First-principles data

crystal, case, theory, remark, ΔWF upon coating [eV]
bare Al(111) surface, "ordered monolayer of the thiol C2H6S (R-SH → RS* + ½ H2, R = ethyl), 4.84 molecules/nm², 1 per cell", rev-vdW-DF2, this kind of calculation missed its lab check; such changes were mostly too negative; a thicker slab binds a little more weakly, -0.94